Simulation summary

clean (110) facet of W, bis(cyclopentadienyl)dihydridomolybdenum adsorbed on a full inhibitor layer of (dimethylamino)trimethylsilane (bound by SiMe3(NMe2) → SiC5H14N* + ½ H2; 2.0 per nm²), 1.48 nm² cell by transition-state theory on rev-vdW-DF2//r²SCAN+rVV10 (remark: not checked against measurements; with estimated vibrations) => activation energy of non-dissociative desorption at 250 °C (Arrhenius) 0.45 eV, decadic logarithm of the molecular desorption rate constant in s⁻¹ at 150 °C 11.6, decadic logarithm of the molecular desorption rate constant in s⁻¹ at 250 °C 12.7
amorphous SiO2 with 4.1 OH/nm², butyl(dimethylamino)dimethylsilane adsorbed, 1.45 nm² cell by transition-state theory on HSE06-D3(BJ)//r²SCAN+rVV10 (remark: not checked against measurements; one patch of a glass that a learned potential made; the slab has a lower form) => activation energy of non-dissociative desorption at 250 °C (Arrhenius) 1.22 eV, decadic logarithm of the molecular desorption rate constant in s⁻¹ at 150 °C 5.1, decadic logarithm of the molecular desorption rate constant in s⁻¹ at 250 °C 7.9, decadic logarithm of the molecular desorption rate constant in s⁻¹ at 350 °C 9.8, decadic logarithm of the molecular desorption rate constant in s⁻¹ at 450 °C 11.1